Simulation summary

DFT-r2SCAN run on InAs (space group F-43m) doped with 6.6×10²⁰ cm⁻³ Zn occupying 3.7% of the In sublattice, periodic array of neutral dopants, at the undoped r2SCAN+rVV10 lattice (remark: not checked against measurements) finished: mean linear lattice strain if the cell were freed = -0.303 %, linear lattice strain per dopant density = -4.60 Å³, calculated change in the band gap from the dopants' lattice strain alone = 0.050 eV